{"compound": "W on Ga's site with added H near the interface of amorphous Al2O3 on β-Ga2O3(-201)", "system": "0.3 Å into the β-Ga2O3 from interface 1", "method": "r2SCAN", "remark": "one site in one model; not checked against measurements", "binding energy (positive if bound) relative to interstitial H 4.3 Å into the β-Ga2O3 (Fermi level at the CBM of β-Ga2O3) [eV]": 0.81}